Computed values

r²SCAN + one-dimensional multiphonon theory with HSE06 coupling run on zinc-blende indium(III) phosphide (space group #216), substitutional Cu on the In site (CuIn), M_tot = 1 μ_B at q = -1, M_tot = 0 μ_B at q = -2 (remark: other routes probably dominate; such values missed their lab check badly, and real capture can be far faster) finished: direct nonradiative multiphonon electron capture cross section at room temperature, initial charge state -1 = 3.6e-23 cm²
RPBE at r²SCAN's lattice run on 3C-silicon carbide, C–H complex (C_Si–Hᵢ), 3C, q = 0, C_3v finished: shortest H–C bond length at the defect = 1.101 Å, mean C–C distance (defect C to 3 neighbours) = 1.572 Å
r2SCAN run on nickel disilicide (space group #225), substitutional Ti on the Ni site (TiNi) (remark: not checked against measurements; the real crystal may never be dilute in its defects; only metastable, as the same atoms are lower as a pair) finished: formation energy relative to the most stable Ti site in the extreme Si-rich limit, where a native defect has zero formation energy = 0.18 eV
PBEsol ΔSCF on r²SCAN+rVV10 geometries run on bare cubic TaN(100), distorted, C atom (bonded to 3 C and Ru) of intact adsorbed Ru(EtCp)2, coverage 0.65 per nm² (remark: not checked against measurements; the thin slab distorts; the surface is metastable, as it has a lower form; a lower magnetic state wasn't used; partly dissociated, with a bond stretched by over 18%; the slab is probably too thin, so it may be 0.4 eV off; a bond of the surface opens) finished: core-level C 1s binding-energy shift (relative to C bonded to 3 C and Ru in gaseous Ru(EtCp)2, after adding the adsorbate-free surface's work function) = -1.77 eV
HSE06 on r²SCAN geometries run on amorphous In-Zn oxide (In:Zn = 2:1), metal atom (of those within 4 Å) whose 1s level changes most at interstitial H (charge +1) (remark: such values missed their lab check, which had only other elements; a learned potential made the glass; some sites include a lasting rearrangement of the glass) finished: average absolute ¹¹⁵In quadrupole coupling constant C_Q over 18 sites occupied by In = 257 MHz, lowest absolute value of C_Q(¹¹⁵In) across 18 sites occupied by indium = 130 MHz, highest absolute value of C_Q(¹¹⁵In) across 18 sites occupied by indium = 419 MHz, 1σ dispersion in the magnitude of C_Q (e²qQ/h) for ¹¹⁵In over 18 indium sites = 76 MHz, mean abs(C_Q) of ¹¹⁵In bonded to 5 O (11 sites) = 274 MHz, mean abs(C_Q) of ¹¹⁵In bonded to 6 O (6 sites) = 229 MHz
rev-vdW-DF2//r²SCAN+rVV10 run on clean AlN(000-1)-(2×2) with Al adatoms, reaction PH3(g) → PH2* + H* (dissociative adsorption; PH2 goes to the Al adatom and H to the N rest atom) at an adatom and the nearest rest atom (bare Al and bare N), 1.00 nm² surface cell (remark: not checked against measurements) finished: adsorption energy before reaction, E(adsorbed) − E(separated) = -1.05 eV, reaction energy ΔE, separated reactants → product = -2.81 eV
HSE06+D3(BJ) run on oxygen vacancy with an added hydrogen atom near the interface of amorphous SiO₂ deposited on monolayer MoS₂, at a depth of 1.8 Å in amorphous SiO₂ from interface 1 (remark: one site in one model; not checked against measurements) finished: E_bind (free H atom reference, >0 = bound), E_F at midgap of single-layer MoS₂ = 2.68 eV
PBE0-D3(BJ) on r²SCAN+rVV10 geometries run on Nb₂O₅ with an amorphous structure, reaction Nb-O + HBr → Nb-Br + H-O of one molecule with one Nb-O bond, single reaction site picked for a low TS: breaking bond 2.09 Å, first shell of attacked Nb 5 O, first shell of leaving O 2 Nb, angle at leaving atom 127° (remark: a learned potential made the glass) finished: calculated E_g(Γ) before the molecule arrives = 5.09 eV
r2SCAN run on a-In-Ga-O (cation ratio In:Ga = 3:1), O atom (bonded to 4 In; 3.70 Å from the defect) at an O vacancy holding two H (charge 0; as two H on metals; the missing O was bonded to 3 In and 1 Ga; nearest metals In at 2.1 Å, Ga at 2.2 Å, In at 2.3 Å, In at 2.4 Å and In at 3.3 Å) (remark: not checked against measurements; a learned potential made the glass; with the core hole its sign may differ) finished: initial-state O 1s core-level shift (CLS) from the mean O binding energy in the defect-free film = 0.16 eV, initial-state O 1s core-level shift (CLS) from the same atom's binding energy in the pristine structure = 0.25 eV
DD-PBE0 on HSE06 geometries run on C (space group Fd-3m), Zn on C's site, charge 0, spin 1, about C2v symmetry, nucleus: C with 3 C at 1.49 to 1.50 Å and 1 Zn at 1.84 Å, with the most spin, mean of 2 alike finished: isotropic ¹³C hyperfine coupling constant = 31.2 MHz, b(¹³C) (where A∥ = a + 2b) = 24.7 MHz, Voronoi atomic spin population ρ = 0.402 electrons
r2SCAN run on a-In–Ga–Zn–O with cation ratio In:Ga:Zn = 1:3:6, H atom (of a hydroxyl; nearest O at 0.990 and 1.81 Å; its O has In at 2.10 Å (which has 5 O), Zn at 2.26 Å (5 O), In at 2.28 Å (5 O)) at an O vacancy holding two H (charge +2; as one H on metal and a hydroxyl; the missing O was bonded to 3 In and 1 Zn; nearest metals In at 2.2 Å, In at 2.4 Å, Zn at 2.5 Å, In at 3.1 Å and In at 3.2 Å) (remark: such values missed their lab check, which had only other elements; a learned potential made the glass) finished: ²H C_Q = 0.223 MHz, asymmetry parameter η of the electric field gradient tensor = 0.02
r²SCAN-D4/SMD//B3LYP-D4 run on Si–N bond-breaking reaction of Si(NH₂)₂(OH)-NH₂ (a cluster representing silicon nitride) with HF and H₃PO₄ in water, 3 extra explicit H2O, [preassociated etchant] = 1 M, associative mechanism (remark: this method missed its lab check) finished: Gibbs free energy of TS4 (Si–O bond formation) relative to the separated reactants at 25 °C = -68.0 kJ mol⁻¹, relative free energy ΔG of the adduct IM5 at 25 °C (separated reactants taken as zero) = -112.9 kJ mol⁻¹, relative Gibbs energy of adduct IM6 at 25 °C (separated reactants = 0) = -145.0 kJ mol⁻¹, ΔG(TS6, Si–N cleavage) vs. separated reactants at 25 °C = -110.4 kJ mol⁻¹, G(product complex) − G(separated reactants) at 25 °C = -156.5 kJ mol⁻¹
LDA on rescaled PBEsol geometries run on cobalt (space group #225), open step along [11-2] on the (111) surface, obtained from the unreconstructed stepped (354) surface with single-layer steps and 9.8 Å terraces (remark: such dipoles came out smaller than the few measured ones) finished: electric dipole moment of one repeat length of step (positive for work function change ΔΦ < 0) = 0.416 D
r²SCAN+rVV10//rev-vdW-DF2 run on reaction AlH3(N(CH3)3)* → AlH3* + N(CH3)3* on Al-terminated Al3Ti(110) precovered with 15.0 F per nm², surface cell area 1.4 nm² (remark: the same calculation in rev-vdW-DF2 missed its lab check on clean surfaces' barriers; the surface itself rearranges; counts from the reactant's rearranged layer; may include a further rebuilding of the surface; it binds differently on the clean surface) finished: transition-state destabilization relative to the clean surface, both energies referenced to the gas (positive = less stable) = 1.71 eV
HSE06 on r²SCAN geometries run on a-In-Ga-O (cation ratio In:Ga = 1:2), Ga atom (bonded to 5 O; 3.07 Å from the defect) at interstitial H (charge +1; as a hydroxyl; nearest metals Ga at 2.4 Å, Ga at 2.4 Å, Ga at 3.0 Å, Ga at 3.1 Å and In at 3.4 Å) (remark: such values missed their lab check; a learned potential made the glass) finished: ⁷¹Ga quadrupole coupling C_Q (eQV_zz/h) = -25.6 MHz
PBEsol run on Ca,Ta-codoped polar orthorhombic ZrO₂ (Pca2₁) with 6.25% Ca and 12.5% Ta on the cation sites, unstressed, disorder represented by a single Zr₂₆Ta₄Ca₂O₆₄ quasirandom cell (remark: not checked against measurements) finished: a-axis lattice parameter = 5.252 Å, b = 5.043 Å, unit-cell edge c = 5.084 Å
DD-RSH-CAM run on MgZn₇Se₈ (space group #216), interstitial F atom (Fᵢ), ordered alloy (remark: a lower state may be missing; this method missed its lab check) finished: charge-state transition level (1-/1+) referenced to the VBM = 0.86 eV, charge-state transition level (1-/1+) under the CBM = 2.34 eV
LAK on r²SCAN geometries run on a-In–Ga–Zn–O with cation ratio In:Ga:Zn = 1:2:1, O atom (bonded to 2 In, 1 Ga and 1 Zn; 3.12 Å from the defect) at an O vacancy holding one H (charge +1; as H on metal; the missing O was bonded to 2 Ga and 1 Zn; nearest metals Ga at 1.7 Å, Zn at 2.2 Å, Ga at 2.9 Å, Ga at 3.0 Å and Zn at 3.3 Å) (remark: such values missed their lab check; a learned potential made the glass; includes a lasting rearrangement of the glass) finished: ¹⁷O NMR quadrupolar coupling parameter C_Q = 4.35 MHz
r²SCAN+rVV10//rev-vdW-DF2 run on the reaction Hf(MeCp)N* → Hf(MeCp)* + N* on Hf/N-terminated HfN(100) (remark: this method puts whole depositions too far uphill) finished: reaction energy with each species adsorbed separately = 2.38 eV
r²SCAN-D4//ωB97X-D3(BJ) run on product complex of the gas-phase reaction CoCp2 + Si(NH2)4 → Co(NH2)Cp + Si(NH2)3(cyclo[CHCHCHCHCH]), doublet; second reactant: a molecular model of an amino group; surface modeled: silicon nitride (remark: not checked against measurements) finished: relative enthalpy at 298 K (vs. separated reactants) = 102.2 kJ mol⁻¹
r2SCAN run on a-In–Ga–Zn–O with cation ratio In:Ga:Zn = 2:3:1, O atom (bonded to 2 In and 1 Ga; 3.45 Å from the defect) at interstitial H (charge -1; as a hydroxyl; nearest metals Ga at 2.5 Å, In at 2.7 Å, In at 2.8 Å, In at 3.0 Å and Ga at 3.0 Å) (remark: such values missed their lab check; a learned potential made the glass; it may ionize in a larger cell; metals trap two of the electrons, and in HSE06 such forms are almost never as stable as charge +1) finished: ¹⁷O NMR quadrupolar coupling parameter C_Q = 5.46 MHz, asymmetry parameter η of the electric field gradient tensor = 0.19
r²SCAN ΔSCF run on amorphous In-Zn oxide (In:Zn = 1:5), metal atom (of those within 4 Å) whose 1s level changes most at interstitial H (charge +1) (remark: not checked against measurements; a learned potential made the glass; without the cell's charged background, about 0.2 eV higher per unit of positive charge; some sites include a lasting rearrangement of the glass) finished: avg. ΔBE(Zn 2p) (25 Zn sites, vs. mean Zn BE of the defect-free film) = 0.18 eV, minimum Zn 2p core-level shift (CLS) across 25 Zn sites, referenced to the mean Zn binding energy in the defect-free film = -0.37 eV, ΔBE(Zn 2p) relative to the Zn mean in the defect-free film (max of 25 Zn sites) = 0.85 eV, ΔE_B(Zn 2p) relative to the Zn average in the defect-free film (mean of the 3 sites coordinated to 3 O) = 0.60 eV, ΔE_B(Zn 2p) relative to the Zn average in the defect-free film (mean of the 21 sites coordinated to 4 O) = 0.13 eV
r²SCAN with a full core hole run on melt-quenched amorphous InGaZnO₄ (quench rate 270 K/ps), O atom (of a hydroxyl; neighbours Zn at 2.05 Å (which has 4 O), In at 2.22 Å (5 O), In at 2.25 Å (6 O); H at 0.966 Å; 0.97 Å from the defect) at interstitial H (charge +1; as a hydroxyl; nearest metals Zn at 2.5 Å, In at 2.8 Å, In at 2.8 Å, Ga at 3.0 Å and In at 3.1 Å), convolved with a 1 eV broadening function, energies calibrated on the observed peak of ZnO (remark: such values missed their lab check; a learned potential made the glass) finished: rising-edge energy at 0.25 Mb in the O K-edge absorption spectrum = 533.66 eV, E_centroid (O K-edge XAS, 528–548 eV) = 539.44 eV, O K-edge XANES peak energy (peak 1 of 2) = 535.1 eV, O K-edge XAS peak position (peak 2 of 2) = 540.6 eV
r²SCAN+rVV10 run on Si,Ti-codoped polar orthorhombic HfO₂ (Pca2₁) with 6.25% Si and 6.25% Ti on the cation sites, zero stress, single Hf₂₈Si₂Ti₂O₆₄ SQS, single domain, axis 1 ∥ long axis, axis 3 ∥ P (fluorite reference) (remark: not checked against measurements; the polar phase is strongly distorted) finished: piezoelectric stress coefficient e33 = -2.40 C m⁻², piezoelectric stress coefficient e31 = -2.69 C m⁻², piezoelectric stress coefficient e32 = -1.16 C m⁻², piezoelectric stress coefficient e15 = -0.35 C m⁻², piezoelectric stress coefficient e24 = 0.67 C m⁻²
r2SCAN run on Si (space group Fd-3m), Mn on Si's site at the Frank partial of interstitial type, Burgers vector 1/3⟨111⟩, line along ⟨110⟩, fault plane (111), core structure: 5/7 ring, with every atom fourfold, one defect per 15.4 Å of line finished: shortest interatomic distance from Mn in the bulk crystal (charge state 0) = 2.41 Å, net charge on the manganese atom from Löwdin population analysis, for the bulk defect with total charge 0 = 0.85 e, Hirshfeld magnetic moment of Mn in the bulk in charge state 0 = 3.49 Bohr magnetons, ΔV_rel (bulk, q = 0) = 2.8 Å³
HSE06 on r²SCAN geometries run on added Co atom in a-SrTiO₃, charge state +2, E_F at midgap, averaged over the lowest-energy site of each cell (remark: not checked against measurements; a learned potential made the glass) finished: solution energy referenced to the isolated Co atom = -4.43 eV
HSE06+D3(BJ) run on O_i near the a-HfO₂/1L-MoS₂ interface, 0.0 Å into the monolayer MoS2 from interface 2, bonded to 1 Hf + 1 S at charge 0, bonded to 1 Hf + 1 S at charge -2 (remark: one site in one model; a metastable level; includes a wider rearrangement of the stack; not converged with the cell's size; this method missed its lab check) finished: vertical level for charge -1 → 0 above the VBM of monolayer MoS₂ = 1.65 eV, Franck-Condon shift in the final state of the -1 → 0 charge transition = 0.38 eV, ΔQ (0/-1) = 2.3 amu^½ Å
RPBE ΔSCF on r²SCAN+rVV10 geometries run on clean (111) surface of rhodium, C atom (bonded to H and 2 C, and to Rh of the surface; one of 3 alike) of intact adsorbed Pt(MeCp)Me3, surface coverage 1.01 nm⁻² (remark: its lab check passed, but had no case like this; partly dissociated, with a bond stretched by over 18%) finished: C 1s core-level binding energy relative to E_F (calibrated against one experimental peak) = 283.77 eV
HSE06 run on corundum (aluminum oxide), Ga–vacancy complex (GaAl–VAl), charge -2, spin 1/2, about C1 symmetry, nucleus: O with 3 Al at 1.86 to 2.00 Å, with the most spin finished: a_iso(¹⁷O) = -52.6 MHz, electron–nuclear dipolar coupling constant T for ¹⁷O (A∥ = A_iso + 2T) = -123 MHz, C_Q(¹⁷O) = -13.0 MHz, η_Q = 0.23, Voronoi atomic spin population ρ = 0.793 electrons, s-orbital spin population in the atom's PAW sphere = 0.012 electrons
HSE06 on r²SCAN+rVV10 geometries run on zinc blende Zn₀.₆₇Mg₀.₃₃O doped with La on 4.17% of cation sites, charge-compensated by cation vacancies on 2.08% of cation sites, unstressed, disorder represented by a single Zn₂₉Mg₁₆La₂O₄₈ quasirandom cell (remark: this method missed its lab check) finished: calculated VBM–CBM gap (counting any defect levels) = 3.30 eV
HSE06 on r²SCAN geometries run on InAlP₂ (P-4m2) with 6.25% Te substitution for P (1.4×10²¹ cm⁻³), ordered alloy supercell, periodic charge-neutral doping, pristine r2SCAN lattice constants, SOC not included (remark: not checked against measurements) finished: cell volume times rms matrix element of the dopant potential between conduction states separated by 1.11 Å⁻¹ and lying 0.14 eV from the band edge = 110 eV Å³
rev-vdW-DF2 run on Ti(CH₃)Cl₃ on Cl-precovered (8.8 nm⁻²) Al-terminated γ-TiAl(110), surface cell area 1.37 nm² (remark: this method missed its lab check on clean surfaces; the surface itself rearranges; the layer rearranges into a lower form than its reference; an adsorbed state may be short-lived; the search may have missed a lower arrangement of the layer; may include a further rebuilding of the surface; the layer is metastable) finished: surface binding energy of the adsorbate, E_b (negative if bound) = -0.44 eV